| Crystal | System | Functional | Remark | Bader charge of the reacting Ru atom at the transition state [e] | Bader charge of the reacting C atom at the transition state [e] | Bader charge of the reacting H atom at the transition state [e] |
|---|---|---|---|---|---|---|
| clean Ru(0001) surface | reaction EtI → C2H4* + I* + H* (in which further bonds part too; EtI = iodoethane), 1.01 nm² surface unit cell | r2SCAN+rVV10 | a structure isn't fully relaxed; its electronic state is in doubt | -0.03 | 0.02 | -0.03 |